| Formula | System | Theory | Remark | ¹¹⁵In nuclear quadrupole coupling constant (C_Q) [MHz] |
|---|---|---|---|---|
| amorphous InGaZnO4 of low density (5.53 g/cm³) | In atom (bonded to 6 O; to 5 O without the defect; 2.56 Å from the defect) at interstitial H (charge -1; as a hydroxyl; nearest metals Ga at 2.4 Å, In at 2.6 Å, In at 2.7 Å, Ga at 2.7 Å and Ga at 2.9 Å) | HSE06 on r²SCAN geometries | such values missed their lab check, which had only other elements; a learned potential made the glass; metals trap two of the electrons, and in HSE06 such forms are almost never as stable as charge +1 | 182 |